DFT results

BaAl₂S₄ (barium thioaluminate) (space group I4̄) was studied in r²SCAN+rVV10, where its E_form equals -1.67 eV/atom.
NaSb₄F₁₃ (space group P1) was studied in r²SCAN+D3, where its E_form equals -2.53 eV/atom.